Calculated properties

cubic Mo3Si (trimolybdenum silicide) (space group Pm-3n), V_Mo–P complex, P coordinated by 6 Mo and 3 Si, vacancy formation energy included, P referenced to P2 gas and removed Mo to elemental Mo
functional: PBEsol on rescaled r²SCAN geometries
remark: not checked against measurements
solution energy (without zero-point energy): -0.04 eV
solution energy (with zero-point energy from r2SCAN): -0.01 eV